We ran HSE06 on a vacancy of Ti in tetragonal SrTiO3 (I4/mcm) (charge -1, spin 1/2, about C1 symmetry, nucleus: Sr with 12 O at 2.50 to 2.94 Å, 2.5 Å from the atom with the most spin) (remark: this charge is never the stable one; the state is in doubt; some of the distortion may be the host's own; the sign means little, as η is near 1) and found that its quadrupole coupling eQVzz/h of ⁸⁷Sr is -21.5 MHz and its field-gradient asymmetry η is 0.90.